zinc-blende CdTe (space group F-43m), (110) surface, 6.8 Å film | revPBE+D3 | EA: 3.34 eV; vs measured: CdTe (zinc blende, F-43m): electron affinity = 4.28 eV (300 K)
beta-Si3N4 (space group P63/m), (0001) surface, 7.3 Å film | WC | EA: 3.93 eV; vs measured: Si3N4 (amorphous): electron affinity = 2.1 eV